{"formula": "high quartz (SiO2)", "case": "(0001)-plane biaxial strain: +2%", "xc": "DFT-PBE", "out-of-plane strain ε⊥ for the (0001) orientation [%]": -2.422}
{"formula": "LaZrNO2", "sg": "Pmma, #51", "case": "under 5 GPa pressure", "xc": "DFT (r2SCAN)", "conduction-band effective mass [m_0]": 0.54}
{"formula": "GaAl2BN4", "sg": "Pmm2, #25", "xc": "DFT (r2SCAN)", "mean atomic volume [Å3/atom]": 9.5}
{"formula": "Ta3NbO10", "sg": "Amm2, #38", "case": "+1.5% [100] uniaxial strain", "xc": "DFT-PBEsol", "remark": "doubtful", "hole effective mass (harmonic mean over directions) [m_0]": 8.083}
{"formula": "Cu2In2S3Se", "sg": "C2, #5", "case": "+0.5% [010] uniaxial strain", "xc": "DFT-PBEsol", "a-axis length [Å]": 12.45, "cell length b [Å]": 5.580, "c-axis lattice parameter [Å]": 5.536, "ρ [g/cm^3]": 5.123, "average distance from each atom to its closest neighbor [Å]": 2.346, "shortest In–neighbor distance in the first coordination shell [Å]": 2.493}
{"formula": "Co4HfZrSi4", "sg": "C2/m", "case": "-1% uniaxial strain along [100]", "xc": "DFT-PBE", "N(E) within ~0.2 eV of EF [states/eV per atom]": 0.524}
{"formula": "La2O2Se", "sg": "P-3m1", "case": "-2% uniaxial strain along [0001]", "xc": "DFT-PBEsol", "average Poisson strain [%]": 0.619}
{"formula": "ZnO", "sg": "F-43m, #216", "case": "+1.6% [111] uniaxial strain", "xc": "DFT-PBE", "strain energy per atom [meV/atom]": 1.364, "stress along the uniaxial loading direction (positive for tension) [GPa]": 2.733}
{"formula": "LiScO2", "sg": "P41212, #92", "xc": "DFT (r2SCAN)", "hole effective mass (harmonic mean over directions) [m_0]": 4.775}
{"formula": "SbFeO3", "sg": "R3c, #161", "case": "strained +1.5% in shear between [11-20] and [0001]", "xc": "DFT-PBE", "calculated minimum direct band gap [eV]": 1.059}
{"formula": "A15 V3Ga", "sg": "Pm-3n", "case": "+1.12% shear strain between [110] and [001]", "xc": "DFT (r2SCAN)", "N(E) within ~0.2 eV of EF [states/eV per atom]": 1.698, "strain energy per atom [meV/atom]": 0.061, "τ [GPa]": 0.156}
{"formula": "Ga7N2P5", "sg": "R3m", "xc": "PET-OMat-S (machine-learned potential)", "mean atomic volume [Å3/atom]": 18.2}
{"formula": "Hf3S4Se2", "sg": "Cm, #8", "xc": "DFT-PBE", "remark": "doubtful", "conduction-band effective mass [m_0]": 0.52}
{"formula": "GeSi4C", "sg": "P3m1, #156", "xc": "MACE-MPA-0 (machine-learned potential)", "remark": "without LO-TO splitting", "highest Γ-point phonon frequency [1/cm]": 652}
{"formula": "Ca3Cu2O4Cl2", "sg": "I4/mmm, #139", "case": "(001)-plane biaxial strain: +1%", "xc": "DFT-PBE", "strain energy per atom [meV/atom]": 2.087, "average of the two in-plane principal stresses (tension taken as positive) [GPa]": 2.305}
{"formula": "HfZr3O8", "sg": "Pmmm, #47", "xc": "MACE-MPA-0 (machine-learned potential)", "mean atomic volume [Å3/atom]": 11.3}
{"formula": "Pt2Si3", "sg": "P63/mmc, #194", "case": "(0001)-plane biaxial strain: +1.6%", "xc": "DFT-PBE", "remark": "without LO-TO splitting", "highest Γ-point phonon frequency [1/cm]": 322}
{"formula": "HfZr2Ti2N5", "sg": "R-3m, #166", "xc": "vdW-DF-cx", "mean atomic volume [Å3/atom]": 10.9}
{"formula": "Pb2HfTiO6", "sg": "P4/mmm, #123", "xc": "MACE-MPA-0 (machine-learned potential)", "elastic constant C44 [GPa]": 79.89}
{"formula": "MnWSi2", "sg": "Amm2", "xc": "DFT-PBEsol", "N(E) within ~0.2 eV of EF [states/eV per atom]": 0.662, "avg. Fermi velocity vF [10⁵ m/s]": 2.611}
{"formula": "SnPtSe4", "sg": "P2/m", "xc": "PBE+D3(BJ)", "ρ [g/cm^3]": 7.778, "average distance from each atom to its closest neighbor [Å]": 2.567, "a-axis length [Å]": 5.347, "cell length b [Å]": 3.820, "c-axis lattice parameter [Å]": 6.583, "cell angle beta (conventional cell) [°]": 90.94}
{"formula": "Cd2NF", "sg": "P-3m1, #164", "xc": "PET-MAD-S 1.6 (machine-learned potential)", "elastic constant C11 [GPa]": 170.9, "elastic constant C12 [GPa]": 70.06, "elastic constant C13 [GPa]": 52.16, "elastic constant C33 [GPa]": 176.3, "elastic constant C44 [GPa]": -7.54}
{"formula": "WMoSe4", "case": "atomically thin sheet", "xc": "optB88-vdW", "electron affinity (EA) [eV]": 3.88}
{"formula": "PtNi3GeSi3", "sg": "Pm, #6", "xc": "DFT (LDA)", "ΔHf [eV/atom]": -0.58}